Computed values

Q: What does r2SCAN+rVV10 give for glassy tantalum germanium oxide (Ta0.8Ge0.2O2.4) (remark: a learned potential made the glass; this method failed its lab check; its conductivities tend to be low)?
A: The Allen-Feldman thermal conductivity at 100 K is 0.357 W/m-K, the Allen-Feldman thermal conductivity at 150 K is 0.473 W/m-K, the Allen-Feldman thermal conductivity at 200 K is 0.554 W/m-K, the Allen-Feldman thermal conductivity at 250 K is 0.613 W/m-K, the Allen-Feldman thermal conductivity at 400 K is 0.716 W/m-K and the Allen-Feldman thermal conductivity at 500 K is 0.752 W/m-K.

Task: estimate the r2SCAN+rVV10 result for glassy Te-As-Se (32 at.% As and 26 at.% Se, balance Te) (remark: a learned potential made the glass; this method failed its lab check; its conductivities tend to be low).
Answer: Allen-Feldman thermal conductivity at 600 K 0.132 W/m-K

Task: estimate the r2SCAN+rVV10 result for glassy SiMgON (35 at.% Si, 8.8 at.% Mg, 11.2 at.% O and 45 at.% N) (remark: a learned potential made the glass; this method failed its lab check; its conductivities tend to be low).
Answer: Allen-Feldman thermal conductivity at 600 K 1.66 W/m-K

Task: estimate the r2SCAN+rVV10 result for glassy silicon lanthanum oxide (La/(Si+La) = 0.27) (remark: a learned potential made the glass; this method failed its lab check; its conductivities tend to be low).
Answer: Allen-Feldman thermal conductivity at 100 K 0.366 W/m-K, Allen-Feldman thermal conductivity at 150 K 0.486 W/m-K, Allen-Feldman thermal conductivity at 200 K 0.571 W/m-K, Allen-Feldman thermal conductivity at 250 K 0.632 W/m-K, Allen-Feldman thermal conductivity at 400 K 0.745 W/m-K and Allen-Feldman thermal conductivity at 500 K 0.787 W/m-K

Task: estimate the r2SCAN+rVV10 result for glassy LiNbO3 (remark: a learned potential made the glass; this method failed its lab check; its conductivities tend to be low).
Answer: Allen-Feldman thermal conductivity at 600 K 0.958 W/m-K

Q: What does r2SCAN+rVV10 give for amorphous B55Ca45 oxide (remark: a learned potential made the glass; this method failed its lab check; its conductivities tend to be low)?
A: The Allen-Feldman thermal conductivity at 600 K is 0.820 W/m-K.

Q: What does r2SCAN+rVV10 give for amorphous Sn79Si13Zn8 oxide (remark: a learned potential made the glass; this method failed its lab check; its conductivities tend to be low)?
A: The Allen-Feldman thermal conductivity at 600 K is 0.808 W/m-K.

Task: estimate the r2SCAN+rVV10 result for glassy aluminum titanium silicon oxide (Ti/(Al+Ti+Si) = 0.2, Si/(Al+Ti+Si) = 0.12) (remark: a learned potential made the glass; this method failed its lab check; its conductivities tend to be low).
Answer: Allen-Feldman thermal conductivity at 600 K 1.63 W/m-K